First-principles data

Task: estimate the LAK on r²SCAN geometries result for an In atom (bonded to 6 O; 3.34 Å from the defect) at an O vacancy (charge +2; the missing O was bonded to 2 In and 1 Ga; nearest metals In at 2.5 Å, Ga at 3.0 Å, In at 3.0 Å, Zn at 3.1 Å and In at 3.3 Å) in amorphous InGaZnO4 of low density (5.53 g/cm³) (remark: such values missed their lab check, which had only other elements; a learned potential made the glass).
Answer: QCC C_Q for In-115 -122 MHz